- Mg,Nb-codoped polar orthorhombic ZrO2 (Pca2₁) with 6.25% Mg and 12.5% Nb on the cation sites, 0 GPa, Zr26Nb4Mg2O64 quasirandom supercell, single configuration: r2SCAN+rVV10 mean atomic charge of Nb from Bader analysis 2.87 e, mean atomic charge of Zr from Bader analysis 2.69 e, mean atomic charge of Mg from Bader analysis 1.78 e, mean atomic charge of O from Bader analysis -1.33 e